First-principles data

monoclinic Au2 La1 Sn2 (space group P2_1/m) by r2SCAN → colour CIELAB (L*) 80, colour CIELAB (a*) -2, colour CIELAB (b*) 1, colour CIELAB (C*) 2